Within DFT (PBEsol), Cd₂Pt₆Si in C2/m is found to have a bulk modulus B of 188 GPa.